Calculated properties

Formula & Space group & Theory & Result \\
\hline
Ni₉ScY₂ & R3̄m, #166 & DFT (r2SCAN) & nearest-neighbour spacing d(Ni–Ni) 2.39 angstrom; minimum Y–Ni interatomic distance 2.79 angstrom; minimum Sc–Ni interatomic distance 2.81 angstrom \\
PuK₂CsO₅ & Immm, #71 & DFT (r2SCAN) & minimum Pu–O interatomic distance 1.93 angstrom; minimum K–O interatomic distance 2.71 angstrom; minimum Cs–O interatomic distance 3.22 angstrom \\
MnLuTlSe₃ & Cmcm, #63 & r2SCAN+rVV10 & minimum Mn–Se interatomic distance 2.47 angstrom; minimum Lu–Se interatomic distance 2.81 angstrom; minimum Tl–Se interatomic distance 3.32 angstrom \\
Li3Pu2Br8 & P-1 & r2SCAN+rVV10 & minimum Li–Br interatomic distance 2.65 angstrom; minimum Pu–Br interatomic distance 2.88 angstrom \\